GaAl6Sb4As3 (space group #160), +3% equibiaxial strain in (0001) by r2SCAN => energy relative to the unstrained cell 19.29 meV/atom, mean in-plane stress, positive in tension 3.720 GPa
As2Se3 (space group #12), at 4.5 GPa by r²SCAN+D3(BJ) => hole mass (harmonic mean over directions) 0.216 m_e